Calculated properties

At the LC-ωPBE level, an N dangling bond (backed by two Si) near the interface of Si3N4 on the polar faces of Al0.25Ga0.75N (5.5 Å into the amorphous Si3N4 from interface 1, the metal face, (0001), of Al0.25Ga0.75N against Si3N4, total charge 0, reaction: N• + H2 → N-H + H) (remark: one path at one site in one model; an end point may not be fully relaxed; not checked against measurements) shows an energy of the initial state relative to the neutral dangling bond alone and H2 in the gas of 1.10 eV and a reaction energy from separated reactants to separated products of -0.46 eV.
According to LAK on r2SCAN geometries, an In atom (neighbours O at 2.08, 2.12, 2.16, 2.16 and 2.22 Å; nearest metal Zn at 3.03 Å; 3.17 Å from the defect) at interstitial H (charge 0; as H on metal; nearest metals Zn at 1.7 Å, In at 2.0 Å, Zn at 3.1 Å, In at 3.2 Å and Ga at 3.3 Å) in amorphous 2:1:2 indium-gallium-zinc oxide (remark: a learned potential made the glass; the structure isn't a minimum in HSE06; this form is never the stable one in HSE06) has a net s spin on the atom (in its PAW sphere) of -0.003 electrons, a net p spin on the atom (in its PAW sphere) of -0.003 electrons and a net d spin on the atom (in its PAW sphere) of 0.000 electrons.
At the B3LYP-D4/C-PCM level, the second intermediate in the aqueous cleavage of the Si-Si bond of Si(OSiH3)3-SiH3 (a cluster model of silicon under its native oxide) by HF (3 further explicit waters, etchant at 1 mol/L, associative path; at this point: with the bond broken and a new group on the center) shows a Si-Si distance (bond to the leaving group) of 3.757 Å, a Si-F distance (new bond) of 1.612 Å and an angle between the new bond and the bond to the leaving group of 177 degrees.
At the ωB97X-D3(BJ) level, gaseous ScCl2(NHMe)⁺ (doublet, cation of: dichloro(methylamido)scandium) shows a zero-point energy of 1.492 eV.
According to r2SCAN+rVV10, the etch step CF3I(g) → CF3 (on 1 O) + I (on 2 Zn) (CF3I breaking its C-I bond) on amorphous InGaZnO4 (bare surface) (computational cell spanning 1.16 nm² in the surface plane) (remark: not checked against measurements; one patch of a glass that a learned potential made) has an activation barrier (from the adsorbed state) of 1.62 eV, a transition-state energy (relative to the separated reactants) of 0.55 eV and a reverse barrier of 3.57 eV.
According to DFT (r2SCAN), interstitial H in tetragonal SrTiO3 (I4/mcm) (charge +1) (remark: such values missed their lab check) has an initial-state O 1s binding-energy shift from the perfect crystal (one atom 1.0 Å from the defect's centre) of 1.20 eV, an initial-state O 1s binding-energy shift from the perfect crystal (one atom 2.0 Å from the defect's centre) of 0.07 eV, an initial-state O 1s binding-energy shift from the perfect crystal (one atom 2.1 Å from the defect's centre) of 0.09 eV, an initial-state O 1s binding-energy shift from the perfect crystal (mean over 4 atoms 2.9 Å from the defect's centre) of 0.01 eV, an initial-state O 1s binding-energy shift from the perfect crystal (one atom 3.3 Å from the defect's centre) of 0.00 eV and an initial-state O 1s binding-energy shift from the perfect crystal (one atom 3.4 Å from the defect's centre) of 0.10 eV.
According to TASK on r2SCAN geometries, crystalline germanium (Fd-3m) doped to 1.4×10²¹ cm⁻³ with substitutional gallium (3.12 atomic percent) (neutral dopants arranged periodically, fixed undoped r2SCAN cell, without spin-orbit interaction, Ec evaluated at L) (remark: the same calculation in HSE06 missed its lab check) has a rise of the absorption edge of 0.927 eV, an optical effective mass of the holes of 0.296 m_e and a unscreened plasma energy of 2.52 eV.
According to hybrid DFT (HSE06), D019 Al3Y (remark: not checked against measurements) has a product ρλ of resistivity and mean free path (constant mean free path, along a) of 26.3 ×10⁻¹⁶ Ω m², a product ρλ of resistivity and mean free path (constant mean free path, along c) of 10.9 ×10⁻¹⁶ Ω m² and a product ρλ of resistivity and mean free path (constant mean free path, averaged over directions) of 17.9 ×10⁻¹⁶ Ω m².
At the LAK + Boltzmann transport with a constant mean free path level, CaCdPb (P-62m) (r2SCAN lattice parameters and atomic positions) (remark: the same calculation in r2SCAN missed its lab check) shows an apparent carrier density from the size of the mean Hall coefficient at 295 K of 0.243 ×10²² cm⁻³ and a Hall mobility at 295 K per nm of mean free path of 3.49 cm²/(V s).
At the r2SCAN+rVV10 level, the reaction PhPO3H2 → C6H6O3P* + H* (by C-H scission; PhPO3H2 = phenylphosphonic acid) on pristine W(110) (cell footprint 1.13 nm²) (remark: not checked against measurements) shows a reaction energy (from the separated reactants to the adsorbed products) of -4.58 eV.
According to hybrid DFT (HSE06), the boron-gallium pair (BSi–GaSi) in α-quartz silicon dioxide (charge -1, spin 1/2, about C1 symmetry, nucleus: Si with 4 O at 1.60 to 1.63 Å, 3.17 Å from the atom with the most spin) (remark: the isotropic part lacks core polarization) has a principal ²⁹Si hyperfine value (smallest in size) of 1.69 MHz, a principal ²⁹Si hyperfine value (middle in size) of 2.97 MHz and a principal ²⁹Si hyperfine value (largest in size) of 3.22 MHz.
At the LAK on r2SCAN geometries level, an O atom (bonded to 1 In, 1 Ga and 1 Zn; 3.29 Å from the defect) at interstitial H (charge -1; as H on metal; nearest metals Ga at 1.6 Å, Zn at 1.7 Å, Ga at 2.5 Å, Ga at 3.0 Å and In at 3.0 Å) in amorphous 2:3:1 indium-gallium-zinc oxide (remark: such values missed their lab check; a learned potential made the glass; usually not the lowest form at this charge; includes a lasting rearrangement of the glass) shows a quadrupole coupling C_Q of ¹⁷O of 4.99 MHz.
According to ωB97M-V/SMD//B3LYP-D4, Si-O bond breaking by F⁻(aq) in SiO2 modeled as a Si(OH)3-OSi(OH)3 cluster (associative attack at 1 molar etchant, with 4 more water molecules included explicitly) (remark: this method missed its lab check; the change with temperature is unreliable) has a Gibbs energy barrier at 80 °C (largest rise from the reactants or any minimum reached first) of 59.0 kJ/mol and a log10 of the Eyring rate per bond in s⁻¹ (80 °C, 1 mol/L of etchant) of 4.1.
At the HSE06 ΔSCF on r2SCAN geometries level, an In atom (neighbours O at 2.12, 2.13, 2.13, 2.19, 2.25 and 2.28 Å; nearest metal In at 3.19 Å) in amorphous In-Ga oxide (In:Ga = 3:1) (defect-free, quenched sample 3) (remark: not checked against measurements; a learned potential made the glass) shows a core-level In 3d binding-energy shift (relative to its element's mean in the defect-free film) of -0.33 eV.
According to r2SCAN+rVV10, ZrO2 in the tetragonal P42/nmc structure with Ba replacing 3.12% of the cations, charge-balanced by vacancies on 1.56% of the O sites (lattice-matched to the polar phase's (111) plane under 0% biaxial strain, own minimum-energy orientation, cation disorder from a single Zr31BaO63 SQS) has a mean Bader charge of Ba of 1.53 e, a mean Bader charge of Zr of 2.69 e and a mean Bader charge of O of -1.35 e.
At the rev-vdW-DF2 level, SiH3SiH on Si-terminated CoSi2(111) shows a net Bader charge on the adsorbate of 0.15 e, a work function change on adsorption (one adsorbate per 1.12 nm²) of -0.24 eV and a highest harmonic wavenumber of the adsorbate of 2161 cm-1.
At the RPBE//rev-vdW-DF2 level, a layer of adsorbed OH on silicon-terminated TiSi2 (111) with the C54 structure (Strukturbericht) (1.36 nm² of surface per periodic cell) (remark: not checked against measurements; the surface itself rearranges; lies above a mixture of thinner and denser layers in rev-vdW-DF2) shows a mean formation energy per adsorbate (2.2 per nm², against H2O(g) and H2(g)) of -0.61 eV and a mean formation energy per adsorbate (4.4 per nm², against H2O(g) and H2(g)) of -0.64 eV.
At the ωB97M-V//ωB97X-D3(BJ) level, the reaction SiCl(NH2)2⁺(g) → SiCl(NH2)⁺(g) + NH2(g) (remark: not checked against measurements) shows a dissociation energy at 0 K of 5.33 eV.
According to ωB97M-V//ωB97X-D3(BJ), the O-loss channel forming TaOCl⁻ in DEA to gaseous TaO2Cl (remark: not checked against measurements) has a thermochemical threshold energy at 0 K of 4.96 eV.
According to transition-state theory on rev-vdW-DF2//r2SCAN+rVV10 (no better than guessing on published processes), the initial uptake of tricarbonyl(trimethylenemethane)ruthenium after the inhibitor trimethoxy(propyl)silane (100 Pa; a layer with a one-molecule gap in each cell wherever it stays) on MoO3 (amorphous, OH: 4.1 nm⁻², Mo native oxide model) vs SiO2 (amorphous, OH: 4.1 nm⁻²) (gas-phase precursor at a pressure of 10 Pa) (remark: this method missed its lab check on sticking probabilities; first steps on ideal surfaces, not a film's selectivity; one patch of a glass that a learned potential made; the limits are for a further step that takes 1 s or no time; the reference surface relaxed to a lower form; the slab has a lower form; this approach missed its lab check on selectivity; uptake on oxidised Mo is rough) has a lower limit of log10 of the uptake rate on oxidised Mo over that on SiO2 (250 °C) of -0.1, a lower limit of log10 of the uptake rate on oxidised Mo over that on SiO2 (350 °C) of -2.0, a upper limit of log10 of the uptake rate on oxidised Mo over that on SiO2 (250 °C) of 4.0 and a upper limit of log10 of the uptake rate on oxidised Mo over that on SiO2 (350 °C) of 5.6.
According to DFT (r2SCAN), P-4m2 Si3Ge doped with 1.5×10²¹ cm⁻³ B (12.5% of the Ge sites) (ordered alloy, periodic dopants in charge state q = 0, undoped lattice parameters from r2SCAN, w/o SOC) (remark: not checked against measurements) has a dopant scattering potential for holes (rms matrix element times cell volume, between states 0.81 Å⁻¹ apart and 0.34 eV from the band edge) of 27 eV Å³.
According to hybrid DFT (HSE06), chromium replacing silicon (CrSi) in β-silicon nitride (charge 0, spin 1, about Cs symmetry, nucleus: N with 2 Si at 1.71 to 1.72 Å and 1 Cr at 1.84 Å, 1.84 Å from the atom with the most spin, mean of 2 alike) has an isotropic ¹⁴N hyperfine coupling a of -4.42 MHz, an axial ¹⁴N hyperfine coupling b (A∥ = a + 2b) of 1.02 MHz, a quadrupole coupling eQVzz/h of ¹⁴N of -1.71 MHz, a field-gradient asymmetry η of 0.09, a net spin on the atom (in its Voronoi cell) of 0.020 electrons and a net s spin on the atom (in its PAW sphere) of -0.003 electrons.
At the RPBE ΔSCF on r2SCAN+rVV10 geometries level, a surface Si atom (bonded to 4 Ni and Si, and to Br of the adsorbate; 0.1 Å above the adsorbate-free surface's top heavy atom) beside reacted HBr (split into Br (on Si) and H (on Si)) on bare NiSi(010), in the setting Pnma, whose b is the shortest axis (coverage 0.89 per nm²) (remark: its lab check passed, but had no case like this; the thin slab distorts; the surface is metastable, as it has a lower form; other products may be lower) shows a core-level Si 2p3/2 binding energy (from the Fermi level, calibrated to one measured line) of 99.82 eV and a core-level Si 2p3/2 binding-energy shift (relative to the substrate's own line) of 0.14 eV.
According to PBEsol + Boltzmann transport, Pnma Rh2Si(010) roughened by 0.5 monolayer of its own atoms on random lattice sites (arithmetic mean, n = 2 samples, simulation cell 80 Å² in area) (remark: the same calculation in r2SCAN missed its lab check on pure metals; a wider cell would probably scatter more) has a diffuseness 1 - p of electron scattering (share of drift momentum lost, 0 if specular) of 0.680, an added resistivity times thickness per surface of a thick film (averaged over current directions) of 15.44 μΩ cm nm, an added resistivity times thickness per surface of a thick film (current along [100]) of 20.65 μΩ cm nm and an added resistivity times thickness per surface of a thick film (current along [001]) of 10.26 μΩ cm nm.